First-principles data

am-InGaZnO4, O atom (neighbours Ga at 1.87 Å (which has 4 O), Zn at 1.88 Å (4 O), Zn at 1.92 Å (3 O); 2.94 Å from the defect) at an O vacancy (charge +1; the missing O was bonded to 3 In and 1 Zn; nearest metals In at 1.8 Å, Zn at 1.9 Å, In at 2.5 Å, In at 2.6 Å and Ga at 3.5 Å)
functional: r²SCAN
remark: a learned potential made the glass; this form is never the stable one in HSE06
s-channel spin population in the atom's projector augmented-wave sphere: 0.006 electrons
p-orbital spin population in the atom's PAW sphere: 0.052 electrons